Simulation summary

oxygen vacancy in amorphous InGaZnO4 (cooling rate 3 K/ps) (per-site values, averaged) was studied in hybrid DFT (HSE06) (remark: a learned potential made the glass; not checked against measurements; the RPA puts such levels lower in energy; leaves out sites that trap nothing, so probably too deep for the whole film; some of its traps are shallow in r2SCAN, and may ionise in a larger cell), where its charge-state transition level (2+/0) under the CBM equals -0.18 eV and its energy of the conduction band minimum relative to the (+2/0) transition level, after any downhill hop at each charge equals -0.26 eV.
Within hybrid DFT (HSE06), interstitial oxygen in amorphous indium gallium oxide (In:Ga = 1:1) (site hosting a peroxo group at defect charge 0, one O having Ga and In neighbors at 2.00 and 2.16 Å respectively, its partner three In at 2.22, 2.34 and 2.53 Å) (remark: a learned potential made the glass; not checked against measurements, and a related check on crystals missed; a single hole may be bound too weakly; one site in one model; includes a lasting rearrangement of the glass) is found to have a charge-state transition level (0/1-) under the CBM of 0.60 eV, a charge-state transition level (1-/2-) under the CBM of 1.83 eV and a charge-state transition level (1-/2-) referenced to the VBM of 0.94 eV.
interstitial O in amorphous In-Ga-Zn oxide (In:Ga:Zn = 3:2:1) (at a site where it rests at charge 0 as a peroxide ion, with O bonded to Ga at 1.88 Å, In at 2.26 Å, and O bonded to In at 2.10 Å, In at 2.24 Å) was studied in DD-PBE0 (remark: a learned potential made the glass; not checked against measurements, and a related check on crystals missed; one site in one model), where its charge-state transition level (0/2-) under the CBM equals 1.23 eV and its charge-state transition level (0/2-) referenced to the VBM equals 2.05 eV.
Within DD-PBE0, self-trapped holes (a peroxide at charge +2) in amorphous In-Ga oxide (In:Ga = 1:5) (avg. of sites at the VB top) (remark: a learned potential made the glass; not checked against measurements, and a related check on crystals missed) is found to have a charge-state transition level (2+/0) under the CBM of 2.63 eV and a charge-state transition level (2+/0) referenced to the VBM of 1.66 eV.